Calculated properties

Sn4Sb5Te3 (#164) by r2SCAN+rVV10 -> heat of formation -0.1 eV/atom
LaB2C2 (#140) by r²SCAN -> heat of formation -0.5 eV/atom
RhRuLiGe (#216) by r²SCAN -> heat of formation -0.4 eV/atom
AlPS4 (P-42c) by rev-vdW-DF2 -> heat of formation -0.6 eV/atom
TlIn3I2Br2 (Pmm2) by r2SCAN+rVV10 -> heat of formation -0.7 eV/atom
Hf4AgN3 (#166) by r²SCAN -> heat of formation -1.4 eV/atom
K3Cd16 (P4/nnc) by r²SCAN -> heat of formation -0.1 eV/atom
MoCsO3F (#8) by r²SCAN -> heat of formation -2.4 eV/atom
PdAg2Br6 (#148) by r2SCAN+rVV10 -> heat of formation -0.4 eV/atom
Sn5Te4 (#164) by r²SCAN -> heat of formation -0.1 eV/atom
TlRb2H3S3 (#8) by HSE06 -> heat of formation -0.6 eV/atom
AsTeI (#12) by r2SCAN+rVV10 -> heat of formation -0.1 eV/atom